DFT results

With PBEsol, we obtain for the (010) surface of SnGeO4 (P21/c) (9.9 Å film) an ionization potential (IP) of 7.60 eV.
With PBEsol, we obtain for the CdMgSSe (11-20) surface (P3m1) (4.2 Å thick layer) an ionization potential (IP) of 6.37 eV.
With PBE+D3(BJ), we obtain for an ultrathin sheet of epsilon-indium monoselenide (P-6m2) (3L) an ionization potential (IP) of 5.48 eV.
With r2SCAN+D3(BJ)-ATM, we obtain for a (010)-oriented film of Hg2ZnTe3 (around 13 Å thick, {110} surface in the parent cubic setting, substitutional Se on the outermost Te sites) an ionization potential (IP) of 5.18 eV.
Calculations on the (010) surface of fergusonite YNbO4 (C2/c) (16.6 Å film) with PBE0@PBE yield an ionization potential (IP) of 8.75 eV.
With HSE06, we obtain for the ordered MgS0.5Se0.5 (11-20) surface (P3m1) (10.3 Å thick layer) an ionization potential (IP) of 6.89 eV.
Calculations on the wurtzite silicon carbide (10-10) surface (10.7 Å thick hydrogen-passivated film) with PBEsol yield an ionization potential (IP) of 4.94 eV.
As measured, GaTe (C2/m) has an ionisation energy of 4.95 eV. With LDA, we obtain for a sheet of GaTe (R3m) (3 layers) (remark: doubtful) an ionization potential (IP) of 4.86 eV.
Calculations on the (010) surface of Cd3SSeTe (Imm2) (8.8 Å film) with PBE+D3 yield an ionization potential (IP) of 5.43 eV.
With PBEsol, we obtain for the GeSi2C2Sn (11-20) surface (P3m1) (3.5 Å thick layer) an ionization potential (IP) of 5.09 eV.
With LDA, we obtain for a sheet of HfSSe an ionization potential (IP) of 5.81 eV.
Calculations on the ordered Ga0.5Al0.5As (11-20) surface (P3m1) (4.0 Å thick layer) with HSE06@PBE yield an ionization potential (IP) of 6.05 eV.
Experimentally, PbTe (Fm-3m) has an ionisation energy of 5 eV (photoemission threshold). With LDA, we obtain for the rock salt lead(II) telluride (001) surface (Fm-3m) (19.7 Å thick layer) an ionization potential (IP) of 4.98 eV.
Calculations on the NaTaN2 (11-20) surface (R-3m) (9.3 Å thick layer) with r2SCAN yield an ionization potential (IP) of 3.95 eV.
Calculations on the ordered Ga0.5Al0.5Sb (010) surface (Pmc2_1) (22.5 Å thick layer) with PBE yield an ionization potential (IP) of 4.42 eV.
With RPBE, we obtain for an ultrathin sheet of BiSbTe3 an ionization potential (IP) of 5.03 eV.
Calculations on an ultrathin sheet of ordered W0.5Mo0.5Se2 (Pmmn) (2L) with optB88-vdW yield an ionization potential (IP) of 5.19 eV.
Calculations on an ultrathin sheet of GeBiSbTe4 (R3m) (layer number N = 1) with PBEsol yield an ionization potential (IP) of 5.11 eV.
With PBE, we obtain for the sodium bismuth sulfide (11-20) surface (R-3m) (6.0 Å thick layer) an ionization potential (IP) of 4.46 eV.
Calculations on the HInO2 (100) surface (Pmn2_1) (10.0 Å thick layer) with PBE yield an ionization potential (IP) of 6.48 eV.
With r2SCAN, we obtain for the zinc blende cuprous chloride (110) surface (16.8 Å thick layer) (remark: doubtful: the cells may differ in a second way, such as a distortion that only some of them made, so their differences needn't come from the stated change) an ionization potential (IP) of 5.54 eV.
Calculations on an ultrathin sheet of GeSb2SeTe3 (R3m) (layer number N = 1) with LDA (remark: doubtful) yield an ionization potential (IP) of 4.67 eV.
Calculations on the half-Heusler YNiBi (110) surface (13.5 Å thick layer) with r2SCAN yield an ionization potential (IP) of 3.54 eV.
Calculations on the In2GaP2As (11-20) surface (P3m1) (6.2 Å thick layer) with PBEsol yield an ionization potential (IP) of 5.17 eV.